Simulation summary

r2SCAN meta-GGA run on LuCuSi in P63/mmc finished: Cu quadrupolar coupling magnitude = 34.4 MHz, position of the highest-frequency peak in the copper NQR spectrum = 17.2 MHz, EFG Vzz (Si) = 0.79 ×10²¹ V/m², EFG asymmetry (Si) = 0.00
r2SCAN meta-GGA run on tetragonal SmMnSi in P4/nmm finished: maximum sphere-projected spin moment ms without 4f moments = 3.69 μ_B
r2SCAN+rVV10 run on rhombohedral Sr2HgI4 in R-3m finished: mean Bader atomic volume of strontium = 20.4 Å3, mean Bader atomic volume of mercury = 49.4 Å3, mean Bader atomic volume of iodine = 55.2 Å3
r2SCAN meta-GGA run on tetragonal Ca4ScS5 in I4/mmm finished: CIELAB lightness = 40, color coordinate a* = -2, color parameter b* = -7, metric chroma C*ab = 7
r2SCAN+rVV10 run on monoclinic BiAlS in C2/m finished: 400–700 nm absorption cross section per volume of a sphere in water in the small-particle limit = 23 μm²/μm³, 700–1350 nm absorption cross section per volume of a sphere in water in the small-particle limit = 1.4 μm²/μm³
r2SCAN+rVV10 run on tetragonal CaLa2BiN in P4/mmm finished: 3d-projected local density of states at the Fermi level per eV per calcium atom = 0.56, 5d-projected local density of states at the Fermi level per eV per lanthanum atom = 1.01, 4f-projected local density of states at the Fermi level per eV per lanthanum atom = 0.13, 6s-projected local density of states at the Fermi level per eV per bismuth atom = 0.019, 6p-projected local density of states at the Fermi level per eV per bismuth atom = 0.092, 2p-projected local density of states at the Fermi level per eV per nitrogen atom = 0.050
r2SCAN meta-GGA run on HfNb3Sn2C2 in P3m1 finished: reflectance at 450 nm = 47 %, reflectance at 550 nm = 47 %, reflectance at 633 nm = 50 %, reflectance at 650 nm = 51 %
r2SCAN meta-GGA run on monoclinic Au4In in P21/c finished: N(EF) with SOC = 0.29 per eV per atom
r2SCAN+rVV10 shifted to the HSE06 gap run on rhombohedral LiTlPb2Cl6 in R3 finished: long-wavelength index of refraction = 1.99, ion-clamped dielectric constant = 3.98, index of refraction n for 589 nm light = 2.07, birefringence in the long-wavelength limit = 0.024, birefringence (λ = 589 nm) = 0.025, Abbe number (νd) = 19
r2SCAN meta-GGA run on monoclinic K3Ca2RuO6 in C2/m finished: first-neighbor distance r(Ru–O) = 2.01 Å, first-neighbor distance r(Ca–O) = 2.35 Å, first-neighbor distance r(K–O) = 2.63 Å
r2SCAN meta-GGA run on orthorhombic VRh4Ir in Cmmm finished: first-neighbor distance r(V–Rh) = 2.63 Å, first-neighbor distance r(Rh–Ir) = 2.64 Å
r2SCAN+rVV10 run on monoclinic LaPS4 in P21/m finished: ΔE_hull = 76 meV per atom, cohesion energy = 4.60 eV per atom, crystallographic density Dx = 3.34 g/cm3
r2SCAN+U run on SrCoCmO4 in I4mm finished: computed band gap = 1.50 eV
r2SCAN+rVV10 run on Mg3Si2O5(OH)4 in P63cm finished: Pugh's ratio B/G = 2.22, longitudinal elastic wave velocity (vl) = 6.93 km s⁻¹, transverse elastic wave velocity vt = 3.68 km s⁻¹, vm = 4.11 km s⁻¹, TD = 573 K, minimum lattice thermal conductivity κ_min = 1.7 W/m-K [experiment: Mg3Si2O5(OH)4 (serpentine): longitudinal speed of sound 6.63 km/s, transverse speed of sound 3.74 km/s, Debye temperature 540 K (from elastic constants)]
r2SCAN meta-GGA run on triclinic RbSbClF3 in P-1, 121Sb nuclear gamma resonance (NGR) spectrum finished: Sb isomer shift relative to InSb = -5.91 mm/s, Sb quadrupole coupling constant = 13.96 mm/s, EFG Vzz (Sb) = -31.8 ×10²¹ V/m², EFG asymmetry (Sb) = 0.25
r2SCAN meta-GGA run on cubic YZrRu2 in Fm-3m, 99Ru nuclear gamma resonance (NGR) spectrum finished: isomer shift (IS) at the Ru site relative to Ru metal = -0.12 mm/s, Ru quadrupole coupling constant = 0.00 mm/s
r2SCAN meta-GGA run on trigonal SrPdRhO6 in P312 finished: first-neighbor distance r(Rh–O) = 1.93 Å, first-neighbor distance r(Pd–O) = 1.98 Å, first-neighbor distance r(Sr–O) = 2.51 Å
HSE06 hybrid DFT run on orthorhombic In3SbTe2 (IST) in Immm finished: computed band gap = 0.00 eV
r2SCAN meta-GGA run on tetragonal CaAu4Ga4 in P42/nmc finished: unscreened Drude plasma energy = 5.03 eV, unscreened plasma energy (minimum over polarisation directions) = 3.93 eV, position of the lowest plasmon resonance = 11.73 eV, −ε′/ε″ (633 nm) = 0.65, total solar absorptance of an opaque surface = 28 %, visible light transmission (VLT) through a 10 nm film = 21 %
r2SCAN+U run on rhombohedral BiFeO3 (bismuth ferrite) in R3m finished: highest spin moment in any atom-centred sphere = 3.88 μ_B [experiment: BiFeO3 (perovskite, R3c): ordered moment 3.7 μB (for Fe, neutron diffraction)]
r2SCAN meta-GGA run on trigonal Y2Pd3PtIn2 in P3m1 finished: atomic volume = 20.2 Å3/atom
r2SCAN meta-GGA run on Sr6PdPt in R-3 finished: CIELAB lightness = 82, color coordinate a* = 0.00, color parameter b* = 15, metric chroma C*ab = 15
r2SCAN meta-GGA run on tetragonal HfPt9Al2 in P4/mmm (remark: metallic, and in good metals electrons carry most of the heat) finished: Pugh's ratio B/G = 2.53, longitudinal elastic wave velocity (vl) = 4.56 km s⁻¹, transverse elastic wave velocity vt = 2.32 km s⁻¹, vm = 2.60 km s⁻¹, TD = 313 K, minimum lattice thermal conductivity κ_min = 0.84 W/m-K
r2SCAN meta-GGA run on tetragonal Sc3NiAl2 in P4/mmm finished: average net Bader charge per Sc atom = 1.37 e, average net Bader charge per Ni atom = -1.66 e, average net Bader charge per Al atom = -1.23 e